DFT-HSE06 run on Li2HgSBr2 in Cmc21 finished: theoretical smallest valence-to-conduction band separation at the same k-point = 4.64 eV
r2SCAN+rVV10 run on SnTiO₃ in No. 160 finished: mass per unit volume = 5.72 g/cm^3, energy relative to competing phases = 103 meV atom⁻¹, cohesive energy (E_coh) = 5.90 eV atom⁻¹
DFT-r2SCAN run on InLuS₂ in No. 166 finished: V/N = 24.6 A^3/atom
DFT-r2SCAN run on CuYPbSe₃ in No. 63 finished: E_f = -1.19 eV atom⁻¹
r2SCAN+rVV10 run on SnSrTl₂S₄ in No. 18 finished: elastic shear modulus = 9 GPa, Young's modulus (Y) = 24 GPa
DFT-HSE06 run on IrLiS₂ in No. 164 finished: magnetic moment = 0.00 μB per atom
DFT-r2SCAN run on Os₂SrO₆ in No. 162 finished: maximum local moment m_max = 1.19 μ_B, Js = 0.00 T, energy by which FM order is favored over the best competing order = -328 meV per magnetic atom
DFT-r2SCAN run on Gd₈O₅N₄H₂ in No. 166 finished: magnetic moment = 0.00 μB per atom
DFT-r2SCAN run on GaGe₂Sb in No. 31 finished: V/N = 25.8 A^3/atom
DFT-r2SCAN run on MnBeF₄ in No. 88 finished: maximum local moment m_max = 4.34 μ_B, Js = 0.00 T, energy by which FM order is favored over the best competing order = -1 meV per magnetic atom
DFT-PBE run on AuLaK₂Te₃ in No. 194 finished: magnetic moment = 0.00 μB per atom
DFT-r2SCAN run on LiLuO2 in Pbca finished: V/N = 11.6 A^3/atom
r2SCAN+rVV10 run on CuGaSiSe4 in I-4 finished: mass per unit volume = 4.97 g/cm^3, energy relative to competing phases = 0 meV atom⁻¹, cohesive energy (E_coh) = 3.79 eV atom⁻¹; vs experimental value: CuGaSiSe4 (tetragonal): density 4.71 g/cm³ (calculated from X-ray cell)
DFT-r2SCAN run on 3R-copper aluminum dioxide finished: E_f = -2.29 eV atom⁻¹
DFT-r2SCAN run on Th₂EuAs₂ in No. 166 finished: theoretical bandgap = 0.00 eV
r2SCAN+rVV10 run on ZrCa₂Te₄ in No. 65 finished: E_f = -1.49 eV atom⁻¹